Computed values

compound & symmetry & theory & bulk elastic modulus [GPa] \\
\hline
SrNiRhSi2 & I-4m2 & DFT-r2SCAN & 79 \\